crystal	space group	system	functional	remark	result
NiAs-type AuSn	-	-	r²SCAN + Boltzmann transport	this method missed its lab check	phonon-limited electrical resistivity along a at 673 K 24.6 μΩ·cm; phonon-limited electrical resistivity along c at 673 K 33.9 μΩ·cm; directionally averaged electron-phonon resistivity at 673 K 27.1 μΩ·cm
Pd2Be	I4/mmm, No. 139	cell and coordinates from the r²SCAN meta-GGA	PBEsol	-	resistivity–mean free path product for transport along a, constant-λ approximation 8.23 ×10⁻¹⁶ Ω m²; ρ₀λ product along c (constant mean free path approximation) 10.2 ×10⁻¹⁶ Ω m²; ρ_0λ from the directionally averaged conductivity in the constant-mean-free-path approximation 8.78 ×10⁻¹⁶ Ω m²